* Ti3NdBa2H3O6 in P6_3/mmc: r²SCAN bulk modulus B_0 133 GPa